Calculations on the Ti–N complex (Ti(Hf)–Nᵢ) in monoclinic HfO₂ in P2₁/c (charge +2, spin 1/2, about C1 symmetry, nucleus: Hf with 7 O at 2.03 to 2.43 Å, 3.23 Å from the atom with the most spin) with PBEsol on HSE06 geometries (remark: the isotropic part lacks core polarization) yield a ¹⁷⁷Hf isotropic hyperfine parameter a_iso of 17.4 MHz and a dipolar ¹⁷⁷Hf hyperfine coupling constant T (A∥ = a_iso + 2T) of 1.64 MHz.